{"formula": "Ta8WMo2", "sg": "C2/m, no. 12", "xc": "r²SCAN", "average Bader charge of Ta [e]": 0.28, "average Bader charge of W [e]": -0.98, "average Bader charge of Mo [e]": -0.62}
{"formula": "CsRbCo2Cl6", "sg": "C2/c, no. 15", "xc": "r²SCAN+U+rVV10", "average Bader charge of Cs [e]": 0.89, "average Bader charge of Rb [e]": 0.87, "average Bader charge of Co [e]": 1.21, "average Bader charge of Cl [e]": -0.70}
{"formula": "Zr2Ni9Sn", "sg": "P4/mmm, no. 123", "xc": "r²SCAN", "average Bader charge of Zr [e]": 1.57, "average Bader charge of Ni [e]": -0.41, "average Bader charge of Sn [e]": 0.55}
{"formula": "SrPdAuSi2", "sg": "I-4m2, no. 119", "xc": "r²SCAN", "average Bader charge of Sr [e]": 1.40, "average Bader charge of Pd [e]": -0.64, "average Bader charge of Au [e]": -0.96, "average Bader charge of Si [e]": 0.10}
{"formula": "Cr2NiRu", "sg": "P4/mmm, no. 123", "xc": "r²SCAN", "average Bader charge of Cr [e]": 0.66, "average Bader charge of Ni [e]": -0.54, "average Bader charge of Ru [e]": -0.79}
{"formula": "CsAg2Hg2F7", "sg": "I4/mmm, no. 139", "xc": "r²SCAN", "average Bader charge of Cs [e]": 0.93, "average Bader charge of Ag [e]": 0.77, "average Bader charge of Hg [e]": 1.31, "average Bader charge of F [e]": -0.73}
{"formula": "ZrNi2Ge2", "sg": "P4/nmm, no. 129", "xc": "r²SCAN", "average Bader charge of Zr [e]": 1.67, "average Bader charge of Ni [e]": -0.54, "average Bader charge of Ge [e]": -0.30}
{"formula": "Zr5CoPb3", "sg": "P63/mcm, no. 193", "xc": "r²SCAN", "average Bader charge of Zr [e]": 1.19, "average Bader charge of Co [e]": -1.49, "average Bader charge of Pb [e]": -1.48}
{"formula": "K6Mn3Br14", "sg": "P3", "xc": "r²SCAN+U+rVV10", "average Bader charge of K [e]": 0.85, "average Bader charge of Mn [e]": 1.35, "average Bader charge of Br [e]": -0.65}
{"formula": "Ac3SiSe2", "sg": "Immm, no. 71", "xc": "r²SCAN+rVV10", "average Bader charge of Ac [e]": 1.73, "average Bader charge of Si [e]": -2.15, "average Bader charge of Se [e]": -1.52}
{"formula": "K2ZrSi3O9", "sg": "P63/m, no. 176", "xc": "r²SCAN", "average Bader charge of K [e]": 0.89, "average Bader charge of Zr [e]": 2.79, "average Bader charge of Si [e]": 3.33, "average Bader charge of O [e]": -1.62}
{"formula": "Th3AmO8", "sg": "R-3m, no. 166", "xc": "r²SCAN", "average Bader charge of Th [e]": 2.77, "average Bader charge of Am [e]": 2.41, "average Bader charge of O [e]": -1.34}
{"formula": "BaSrAs", "sg": "F-43m", "xc": "r²SCAN+rVV10", "average Bader charge of Ba [e]": 1.06, "average Bader charge of Sr [e]": 1.27, "average Bader charge of As [e]": -2.32}
{"formula": "C5H6OS", "sg": "P21/c", "xc": "r²SCAN+rVV10", "average Bader charge of C [e]": 0.10, "average Bader charge of H [e]": 0.07, "average Bader charge of O [e]": -1.16, "average Bader charge of S [e]": 0.24}
{"formula": "zinc-blende SnGe", "xc": "r²SCAN", "average Bader charge of Sn [e]": 0.37, "average Bader charge of Ge [e]": -0.37}
{"formula": "InPu2F8", "sg": "Cm, no. 8", "xc": "r²SCAN+U", "average Bader charge of In [e]": 0.97, "average Bader charge of Pu [e]": 2.62, "average Bader charge of F [e]": -0.78}
{"formula": "Mg3Ni2AuIn3", "sg": "P-62m, no. 189", "xc": "r²SCAN", "average Bader charge of Mg [e]": 1.57, "average Bader charge of Ni [e]": -0.88, "average Bader charge of Au [e]": -2.11, "average Bader charge of In [e]": -0.28}
{"formula": "Nb7S12", "sg": "C2/m, no. 12", "xc": "r²SCAN+rVV10", "average Bader charge of Nb [e]": 1.61, "average Bader charge of S [e]": -0.94}
{"formula": "Rb4P2S6", "sg": "P21/c, no. 14", "xc": "r²SCAN+rVV10", "average Bader charge of Rb [e]": 0.83, "average Bader charge of P [e]": 1.34, "average Bader charge of S [e]": -1.00}
{"formula": "Y4Cu3Ag", "sg": "Pmmm", "xc": "r²SCAN", "average Bader charge of Y [e]": 1.53, "average Bader charge of Cu [e]": -1.52, "average Bader charge of Ag [e]": -1.57}
{"formula": "Pt12InSb3", "sg": "Fmm2, no. 42", "xc": "r²SCAN", "average Bader charge of Pt [e]": -0.36, "average Bader charge of In [e]": 1.14, "average Bader charge of Sb [e]": 1.04}
{"formula": "IO2", "sg": "P21/c", "xc": "r²SCAN+rVV10", "average Bader charge of I [e]": 2.17, "average Bader charge of O [e]": -1.09}
{"formula": "LiTlPbI4", "sg": "P21/m", "xc": "r²SCAN+rVV10", "average Bader charge of Li [e]": 0.88, "average Bader charge of Tl [e]": 0.64, "average Bader charge of Pb [e]": 1.05, "average Bader charge of I [e]": -0.64}
{"formula": "Na5Co2O5", "sg": "C2/c", "xc": "r²SCAN+U", "average Bader charge of Na [e]": 0.86, "average Bader charge of Co [e]": 1.24, "average Bader charge of O [e]": -1.36}
{"formula": "CaZn13", "sg": "Fm-3c, no. 226", "xc": "r²SCAN", "average Bader charge of Ca [e]": 1.44, "average Bader charge of Zn [e]": -0.11}
{"formula": "PrPt2", "sg": "Fd-3m, no. 227", "xc": "r²SCAN", "average Bader charge of Pr [e]": 1.59, "average Bader charge of Pt [e]": -0.79}
{"formula": "Mg2Ga7Al2", "sg": "P-1", "xc": "r²SCAN", "average Bader charge of Mg [e]": 1.46, "average Bader charge of Ga [e]": -0.68, "average Bader charge of Al [e]": 0.93}
{"formula": "CrFe", "sg": "P4/nmm", "xc": "r²SCAN", "average Bader charge of Cr [e]": 0.20, "average Bader charge of Fe [e]": -0.20}
{"formula": "ThOsSi3", "sg": "I4mm, no. 107", "xc": "r²SCAN", "average Bader charge of Th [e]": 1.87, "average Bader charge of Os [e]": -2.09, "average Bader charge of Si [e]": 0.08}
{"formula": "Sr3Ni4In4", "sg": "I-43m", "xc": "r²SCAN", "average Bader charge of Sr [e]": 1.30, "average Bader charge of Ni [e]": -0.54, "average Bader charge of In [e]": -0.44}
{"formula": "Ba2IrO3", "sg": "Immm, no. 71", "xc": "r²SCAN", "average Bader charge of Ba [e]": 1.49, "average Bader charge of Ir [e]": 0.76, "average Bader charge of O [e]": -1.25}
{"formula": "Cu13Ga2", "sg": "P-1, no. 2", "xc": "r²SCAN", "average Bader charge of Cu [e]": -0.03, "average Bader charge of Ga [e]": 0.23}